{"formula": "Al3In2AuSc3", "sg": "P-62m", "xc": "PET-OMAD-S (machine-learned potential)", "average volume per atom [Å³ per atom]": 19}
{"formula": "NaKTeBr6", "sg": "P312", "case": "-0.5% axial strain in the [11-20] direction", "xc": "DFT-PBEsol", "average volume per atom [Å³ per atom]": 36}